First-principles data

Task: estimate the PBEsol on r2SCAN geometries result for interstitial La in amorphous ZrB$_2$ (relaxed from the largest voids, site-averaged) (remark: the same calculation in r2SCAN missed its lab check; a learned potential made the glass; other atoms move most in some hops; single hops understate the barrier to diffusion).
Answer: E$_m$ of the easiest single hop 2.37 eV and insertion energy at the transition state of the easiest hop, with respect to bulk La 4.21 eV

Q: What does RPBE on r2SCAN geometries give for an extra Ge atom in amorphous TaB2 (relaxed from the largest voids, mean over sites) (remark: the same calculation in r2SCAN missed its lab check; a learned potential made the glass; other atoms move most in some hops; single hops understate the barrier to diffusion)?
A: The E$_m$ of the easiest single hop is 2.28 eV and the insertion energy at the transition state of the easiest hop, with respect to bulk Ge is 4.11 eV.

Task: estimate the PBEsol on r2SCAN geometries result for an extra Si atom in amorphous Ir45Ta55 (relaxed from the largest voids, mean over sites) (remark: the same calculation in r2SCAN missed its lab check; a learned potential made the glass; single hops understate the barrier to diffusion).
Answer: E$_m$ of the easiest single hop 1.26 eV

Task: estimate the PBEsol on r2SCAN geometries result for an extra V atom in amorphous Ni50Ta50 (relaxed from the largest voids, mean over sites) (remark: the same calculation in r2SCAN missed its lab check; a learned potential made the glass; single hops understate the barrier to diffusion).
Answer: E$_m$ of the easiest single hop 1.22 eV